Calculations on a H–Ti defect pair (H_i–Ti_Hf) in HfO2 (Pca21) (q = -3, S = 1, approximate C1 symmetry) with PBEsol on HSE06 geometries (remark: the electron may be partly the host's own) yield a sum of H atomic spin populations of 0.03 electrons, a sum of Hf atomic spin populations of 0.21 electrons, a sum of O atomic spin populations of 0.28 electrons and a sum of Ti atomic spin populations of 1.49 electrons.